Calculated properties

InGaZnO4 (R3m) with Ge on 11.1% of the Ga sites (1.4×10²¹ cm⁻³), crystal with Ga and Zn in separate layers, periodic array of neutral dopants, at the undoped r2SCAN lattice, no spin-orbit coupling by r2SCAN (remark: not checked against measurements) => number of free electrons per dopant 1
3C polytype of SiC (F-43m) with phosphorus substituting for 3.12% of the silicon at a dopant density of 1.5×10²¹ cm⁻³, neutral dopants in a periodic supercell, undoped r2SCAN lattice parameters, without SOC by r2SCAN (remark: not checked against measurements) => number of free electrons per dopant 1
InAs (F-43m) with Ge on 3.7% of the In sites (6.6×10²⁰ cm⁻³), periodic array of neutral dopants, at the undoped r2SCAN+rVV10 lattice, no spin-orbit coupling by HSE06 on r2SCAN geometries (remark: not checked against measurements; one dopant per cell can't show mixed charge states) => number of free electrons per dopant 1
Si3Ge in the P-4m2 structure with 6.25% substitution of Ge by As (7.5×10²⁰ cm⁻³), chemically ordered alloy, periodic neutral impurities, r2SCAN lattice of the undoped host, spin-orbit coupling neglected by HSE06 on r2SCAN geometries (remark: not checked against measurements) => number of free electrons per dopant 1, calculated band gap of the undoped host 0.908 eV
ZnO (P63mc) with H on 2.08% of the O sites (8.8×10²⁰ cm⁻³), periodic array of neutral dopants, at the undoped r2SCAN lattice, site symmetry 3m, no spin-orbit coupling by LAK on r2SCAN geometries (remark: not checked against measurements; another form is close in energy, and other methods may prefer it) => number of free electrons per dopant 1
diamond-cubic Ge (Fd-3m) with 3.12% of its atoms replaced by Te (1.4×10²¹ cm⁻³), periodic dopants in the neutral charge state, undoped r2SCAN lattice vectors, spin-orbit effects omitted, bottom of the conduction band taken at L by r2SCAN (remark: not checked against measurements) => number of free electrons per dopant 2
InAs (F-43m) with Te on 3.12% of the As sites (5.6×10²⁰ cm⁻³), periodic array of neutral dopants, at the undoped r2SCAN+rVV10 lattice, no spin-orbit coupling by LAK on r2SCAN geometries (remark: not checked against measurements) => number of free electrons per dopant 1
In2O3:Cl (Ia-3, [Cl] = 9.5×10²⁰ cm⁻³, 2.08% of O sites), neutral dopants in a periodic supercell, undoped r2SCAN lattice parameters, without SOC by LAK on r2SCAN geometries (remark: not checked against measurements) => number of free electrons per dopant 1
Sb-doped Si (Fd-3m, 9.2×10²⁰ cm⁻³, 1.85 at.% substitutional Sb), neutral dopants in a periodic supercell, undoped r2SCAN lattice parameters, without SOC by LAK on r2SCAN geometries (remark: not checked against measurements) => number of free electrons per dopant 1
S-substituted InP (F-43m, P-site dopant fraction 6.25%, dopant concentration 1.2×10²¹ cm⁻³), periodic impurity array (q = 0), undoped r2SCAN+rVV10 latt. params., w/o SOC by LAK on r2SCAN geometries (remark: not checked against measurements) => number of free electrons per dopant 1
InAs (F-43m) with Te on 1.56% of the As sites (2.8×10²⁰ cm⁻³), periodic array of neutral dopants, at the undoped r2SCAN+rVV10 lattice, no spin-orbit coupling by r2SCAN (remark: not checked against measurements) => number of free electrons per dopant 1
Si3Ge in the P-4m2 structure with 6.25% substitution of Ge by Te (7.5×10²⁰ cm⁻³), chemically ordered alloy, periodic neutral impurities, r2SCAN lattice of the undoped host, spin-orbit coupling neglected by HSE06 on r2SCAN geometries (remark: not checked against measurements) => number of free electrons per dopant 2, calculated band gap of the undoped host 0.908 eV